Calculated properties

NpN [Fm-3m], (001) surface, 9.6 Å film | DFT (LDA) | surface energy: 1.85 J/m²